Computed values

ZrPtSe$_4$ (P-3m1), +1.6% isotropic strain within the (0001) plane | PBE+D3(BJ) | relative change in the (0001) interplanar spacing -1.145 %
Cs$_4$HgP$_2$ (R-3m) | DFT-PBEsol | formation energy -0.4 eV/atom
wurtzite zinc selenide, +2% isotropic strain within the (0001) plane | Stillinger-Weber (force field) | strain energy 6.592 meV per atom | ⟨σ$_∥$⟩ (tension positive) 2.383 GPa
GeBiInTe$_4$, nanosheet, -0.5% in-plane biaxial strain | DFT-PBE (remark: doubtful: the k-points may have missed a band edge, or a crossing of bands) | hole effective mass (harmonic mean over directions) 0.290 m_0